Crystal  Case  Method  Remark  Result
bare NiSi (010) substrate (Pnma axes, b < a, c)  Cl atom (bonded to Al, and to Si of the surface) of intact adsorbed AlCl3, coverage 0.89 per nm²  r2SCAN+rVV10  the thin slab distorts; the surface is metastable, as it has a lower form  Cl–Al bond length 2.31 Å; bond length between adsorbate Cl and surface Si 2.29 Å; height h above the top non-H atom of the adsorbate-free slab 2.0 Å
bare Cu(111) slab  Cl atom (in Al2Cl5; bonded to Al, and to Cu of the surface; one of 2 alike) of reacted Al2Cl6 (split into Al2Cl5 (on Cu) and Cl (on Cu)), coverage 1.14 per nm²  r2SCAN+rVV10  other products may be lower  Cl–Al bond length 2.18 Å; bond length between adsorbate Cl and surface Cu 2.69 Å; height h above the top non-H atom of the adsorbate-free slab 2.7 Å